DFT results

| formula | symmetry | case | functional | remark | result |
|---|---|---|---|---|---|
| stannite Cu2HgSnS4 | - | (001) in-plane biaxial strain of +0.75% | DFT (r2SCAN) | - | E_strain 0.521 meV/atom; half-trace of the in-plane stress tensor (compression negative) 0.525 GPa |
| CdZn3S4 | Amm2, #38 | (001) in-plane biaxial strain of +1.6% | DFT (LDA) | - | E_strain 2.357 meV/atom; half-trace of the in-plane stress tensor (compression negative) 1.255 GPa |
| Ba2Te2SeS | P1, #1 | (001) in-plane biaxial strain of +2.4% | DFT (r2SCAN) | - | E_strain 5.584 meV/atom; half-trace of the in-plane stress tensor (compression negative) 0.986 GPa |
| TeS2 | R-3m, #166 | (0001) in-plane biaxial strain of -1% | r2SCAN+D3(BJ) | - | E_strain 1.808 meV/atom; half-trace of the in-plane stress tensor (compression negative) -1.196 GPa |
| LiAg2SbS4 | I-4, #82 | uniaxial strain ε = +1% along [110] | SOGGA11 | - | E_strain 0.180 meV/atom; applied uniaxial stress (σ > 0 for tension) 0.370 GPa |
| B8 AlAs | - | uniaxial strain ε = +2% along [0001] | hybrid DFT (HSE06) | doubtful | E_strain 2.940 meV/atom |
| Ca2In3GaTe8 | Pm, #6 | (010) in-plane biaxial strain of +2.4% | PET-OMat-S (machine-learned potential) | - | E_strain 6.284 meV/atom; half-trace of the in-plane stress tensor (compression negative) 1.125 GPa |
| CaSn2 | P-3m1, #164 | uniaxial strain ε = +3% along [11-20] | DFT (LDA) | - | E_strain 2.240 meV/atom; applied uniaxial stress (σ > 0 for tension) 0.773 GPa |